DFT results

Compound  Space group  Case  Theory  Remark  Calculated band gap E_g [eV]
trigonal Al3N2P  P3m1  strained +1.5% in shear between [0001] and [11-20]  HISS  doubtful  0.40
cubic Sr3PCl3  Pm-3m  -  r2SCAN  -  1.96
hexagonal Al5Si  P-62m  -  r2SCAN  -  0.00
tetragonal HfPtNi2  P4/mmm  -  PBEsol  -  0.00